Calculated properties

CaLi in Pm-3m was studied in LDA (VWN), where its DOS within ~0.2 eV of EF equals 0.995 states/eV per atom and its average Fermi velocity equals 4.982 10⁵ m/s. Ir1 Mg1 Sn2 in #63 was studied in r2SCAN meta-GGA, where its DOS within ~0.2 eV of EF equals 0.258 states/eV per atom. Within r2SCAN+SOC, Al1 Cu3 Nb1 in #63 ([001] axis strained uniaxially by +0.75%) is found to have a DOS within ~0.2 eV of EF of 0.438 states/eV per atom. Bi1 Mg1 S1 Se1 in #160 was studied in HSE06 hybrid DFT, where its DOS within ~0.2 eV of EF equals 0.252 states/eV per atom and its average Fermi velocity equals 7.235 10⁵ m/s.